First-principles data

| crystal | space group | theory | remark | highest optical phonon frequency at Γ [cm-1] |
|---|---|---|---|---|
| CrAsTe | P213 | PBEsol | without LO-TO splitting | 257 |
| CoAg$_{2}$Al$_{2}$ | R3m | PBEsol | without LO-TO splitting | 332 |
| Ga$_{5}$NP$_{3}$As | R3m | PBEsol | without LO-TO splitting | 579 |
| PtPd$_{5}$GeSi$_{2}$ | Amm2 | SevenNet-l3i5 (machine-learned potential) | without LO-TO splitting | 380 |
| Sc$_{6}$Ru$_{5}$Ag | Immm | SevenNet-0 (machine-learned potential) | without LO-TO splitting | 247 |
| In$_{6}$GaSn$_{2}$ | C2/m | PBEsol | without LO-TO splitting | 129 |
| KNi$_{2}$Sb$_{2}$P$_{2}$ | Immm | PBEsol | without LO-TO splitting | 427 |
| In$_{5}$P$_{2}$As$_{2}$Sb | Cm | PBEsol | without LO-TO splitting | 309 |
| ordered Ga$_{0.5}$Al$_{0.5}$Sb | I$\bar{4}$2d | PBEsol | without LO-TO splitting | 313 |
| Mg$_{4}$NbRh$_{5}$ | P4/mmm | PBEsol | without LO-TO splitting | 343 |
| HfPd4Al3 | R-3m | PBEsol | without LO-TO splitting | 294 |
| Au$_{4}$Cu | I4/mmm | PBEsol | without LO-TO splitting | 201 |
| TaIr | P4/mmm | PET-OMat-S (machine-learned potential) | without LO-TO splitting | 166 |
| Ti$_{2}$VMoC$_{4}$ | R3m | PBEsol | without LO-TO splitting | 727 |
| Sc$_{4}$TiIr$_{5}$ | P4/mmm | PET-OMAD-S (machine-learned potential) | without LO-TO splitting | 330 |
| K$_{2}$CdGeO$_{4}$ | I$\bar{4}$ | SevenNet-0 (machine-learned potential) | doubtful: it relaxed to a cell whose proportions differ from the given one's by over 8%; without LO-TO splitting | 698 |
| PtTa2S6 | C2/m | rVV10 | without LO-TO splitting | 379 |
| Pt$_{2}$Pd$_{5}$ | C2/m | PET-OMAD-S (machine-learned potential) | without LO-TO splitting | 214 |
| Ti$_{2}$Co$_{7}$ | Fmmm | PBEsol | without LO-TO splitting | 422 |
| Zr$_{3}$InC | C2/m | PET-MAD-S 1.6 (machine-learned potential) | without LO-TO splitting | 557 |
| Tl$_{2}$HSBr | P2$_{1}$/m | PBEsol | without LO-TO splitting | 2481 |
| La2Ag2O5 | C2/m | PBEsol | without LO-TO splitting | 566 |
| PbZnTe$_{2}$ | P3m1 | PET-OMAD-S+D3(BJ) (machine-learned potential) | without LO-TO splitting | 224 |
| Mg3AgCu2 | P4/mmm | PBEsol | without LO-TO splitting | 271 |
| MnPt4Ni5 | P4/m | PBEsol | without LO-TO splitting | 255 |
| Ca2MgRh2 | P4/mbm | PBEsol | without LO-TO splitting | 274 |
| Mg$_{3}$Pb$_{4}$Se$_{7}$ | C2/m | PET-OMAD-S (machine-learned potential) | without LO-TO splitting | 252 |
| Ir$_{4}$InSe$_{8}$ | F$\bar{4}$3m | PET-MAD-S 1.6 (machine-learned potential) | without LO-TO splitting | 231 |
| MgLaRhGe2 | I-4m2 | PBEsol | without LO-TO splitting | 308 |
| In$_{3}$B$_{2}$PAs$_{4}$ | Imm2 | PBEsol | without LO-TO splitting | 560 |
| TiVW | P4/nmm | PBEsol | without LO-TO splitting | 279 |
| IrRhZn$_{4}$Si$_{2}$ | P$\bar{6}$m2 | PET-MAD-S 1.6 (machine-learned potential) | without LO-TO splitting | 391 |